Computed values

When the reaction O-H* + HfCl4 → O-HfCl3* + HCl at a full inhibitor layer of benzotriazole (bound by benzotriazole + OH* → C6H4N3* + H2O; 2.1 per nm²) on a-SiO₂ with a surface OH coverage of 4.1 per nm² (in-plane cell area 1.45 nm², pressure of the gas 10 Pa) is calculated with transition-state theory on optB88-vdW//r²SCAN+rVV10 (remark: not checked against measurements; one patch of a glass that a learned potential made; the slab has a lower form; with estimated vibrations), the Arrhenius parameter Ea for the rate constant from the adsorbed state at 250 °C is 0.83 eV, the lg(k/s⁻¹) for the reaction starting from the adsorbed state, 250 °C is 5.1 and the base-10 logarithm of the reactive sticking coefficient, 250 °C is -1.0.
We ran transition-state theory on rev-vdW-DF2//r²SCAN+rVV10 on the reaction HfCl4 → HfCl3* + Cl* at a full inhibitor layer of pentanenitrile (bound by BuCN → C5H8N* + ½ H2; 2.5 per nm²), less one molecule per cell, on bare Ru(0001) (1.57 nm² cell, gas at 10 Pa) (remark: not checked against measurements; other bonds change too; with estimated vibrations) and found that its Arrhenius parameter Ea for the rate constant from the adsorbed state at 250 °C is 0.22 eV, its lg(k/s⁻¹) for the reaction starting from the adsorbed state, 250 °C is 11.0, its log10 of the rate constant of the reverse reaction in s⁻¹ at 250 °C is 12.2 and its log10 of the forward turnover frequency in s⁻¹ at 250 °C, neglecting the reverse reaction is 4.1.